Simulation summary

We ran HSE06 on Be on Al's site next to Zr on Al's site in wurtzite AlN (P63mc) (charge +1, spin 1/2, about C1 symmetry, nucleus: Al with 4 N at 1.87 to 1.89 Å, 1.88 Å from the atom with the most spin) (remark: the isotropic part lacks core polarization) and found that its ²⁷Al Fermi contact coupling A_iso is -27.9 MHz and its axial part b of the aluminum-27 hyperfine interaction (A∥ = A_iso + 2b) is 1.14 MHz.